Simulation summary

Q: What does r2SCAN give for B$_4$TeO$_8$ (C2/c)?
A: The electronic permittivity is 3.73, the ionic permittivity is 13.6, the refractive index is 1.93, the birefringence is 0.161, the reflectance below the gap is 0.101 and the electronic polarisability is 12.8 Å³ per formula unit.